First-principles data

| crystal | system | theory | remark | result |
|---|---|---|---|---|
| bare Cu(100) substrate | ordered monolayer of the carboxylic acid C7H5F9O2 (R-COOH → RCOO* + ½ H2, R = 1H,1H,2H,2H-perfluorohexyl) | r2SCAN+rVV10 on rev-vdW-DF2 geometries | not checked against measurements; a small difference, which magnifies errors | incremental reaction energy per added molecule (2.25 → 2.63 nm⁻², negative if exothermic) -1.5 eV; incremental reaction energy per added molecule (2.63 → 3.16 nm⁻², negative if exothermic) -1.7 eV |
| Si(111), with one OH on each top Si atom | ordered monolayer of the silanetriol C8H20O3Si (O-H* + R-Si(OH)3 → O-Si(OH)2R* + H2O, R = octyl) | rev-vdW-DF2 | not checked against measurements; the silanes aren't cross-linked; a small difference, which magnifies errors | incremental reaction energy per added molecule (3.13 → 3.91 nm⁻², negative if exothermic) -0.7 eV |